PbI2, sheet, two layers, parallel, I over a deeper I by DFT (LDA) -> electron affinity (EA) 4.07 eV
S2 Sn1, two-dimensional (2D) nanosheet, bilayer, 0° twist, S over deeper-lying S by optB88-vdW -> electron affinity (EA) 5.50 eV
Bi2 Se1 Te2, two-dimensional (2D) nanosheet, 2L, θ = 180°, Te atop Te by revPBE+D3(BJ) -> electron affinity (EA) 4.34 eV
Mo1 Te2, two-dimensional (2D) nanosheet by DFT (LDA) -> electron affinity (EA) 3.90 eV
Bi2 S3, two-dimensional (2D) nanosheet, bilayer, 0° twist, S over deeper-lying S by PBE+D3(BJ) -> electron affinity (EA) 5.31 eV
ordered In₀.₅Ga₀.₅S, two-dimensional (2D) nanosheet, 2L, parallel, top-layer S over bottom-layer Ga by r2SCAN+D4 (remark: doubtful) -> electron affinity (EA) 4.09 eV
Mo1 S2, two-dimensional (2D) nanosheet, 180°-twisted bilayer, S-on-Mo stacking by WC -> electron affinity (EA) 4.29 eV
Ga1 Se1, two-dimensional (2D) nanosheet, bilayer, one layer rotated by 180°, Se at the hollow site by hybrid DFT (HSE06) -> electron affinity (EA) 3.60 eV